Calculated properties

* shorted PbZr₀.₅Ti₀.₅O₃-based FeCAP (P4mm phase, (001) orientation) with V(001) electrodes, 17 cation planes thick, ending in PbO, ordered alloy, bcc V strained to fit the film, single domain, planes counted from the interface that the polarization points away from: r2SCAN+rVV10 (remark: not checked against measurements; the electrode is strained by up to 5.3%; an interface reacted) local density of states at the Fermi energy in cation plane 7 4.2e-06 per eV per cation, local density of states at the Fermi energy in cation plane 8 2.2e-06 per eV per cation, local density of states at the Fermi energy in cation plane 9 5.2e-06 per eV per cation, local density of states at the Fermi energy in cation plane 10 2.2e-06 per eV per cation, local density of states at the Fermi energy in cation plane 11 5e-05 per eV per cation, local density of states at the Fermi energy in cation plane 12 4e-05 per eV per cation
* shorted metal-ferroelectric-metal structure of Pca2_1 Hf₀.₅Zr₀.₅O₂(001) with Ti-terminated TiN(111) as top and bottom electrodes, 8 cation planes thick, ordered alloy, rock-salt TiN strained to fit the film, abrupt single-domain model, polarization counted from cubic fluorite, with Ru in place of the metal of the electrode's first plane at its top interface, polarized toward the top interface, planes counted from the interface that the polarization points away from: r2SCAN+rVV10 (remark: not checked against measurements) local density of states at the Fermi energy in cation plane 7 0.0017 per eV per cation, local density of states at the Fermi energy in cation plane 8 0.025 per eV per cation
* short-circuited W(110)/wurtzite Zn₀.₆₇Mg₀.₃₃O(0001)/W(110) capacitor, 8 cation planes thick, ordered alloy with zigzag chains of the rarer cation, bcc W strained to fit the film, single domain, planes counted from the interface that the polarization points away from: r2SCAN+rVV10 (remark: not checked against measurements; the electrode is strained by up to 5.7%; an interface reacted) local density of states at the Fermi energy in cation plane 7 0.0060 per eV per cation, local density of states at the Fermi energy in cation plane 8 0.052 per eV per cation
* metal-ferroelectric-metal stack of (001)-oriented Pca2_1 Hf₀.₅Zr₀.₅O₂ and Ni(001) electrodes at zero bias, film thickness 10 cation planes, ordered cation arrangement, misfit strain taken up by fcc Ni, sharp interfaces, no domain walls, P measured from cubic fluorite and directed away from the interface at plane 1: r2SCAN+rVV10 (remark: not checked against measurements) local density of states at the Fermi energy in cation plane 7 2.6e-05 per eV per cation, local density of states at the Fermi energy in cation plane 8 0.00037 per eV per cation, local density of states at the Fermi energy in cation plane 9 0.0042 per eV per cation, local density of states at the Fermi energy in cation plane 10 0.070 per eV per cation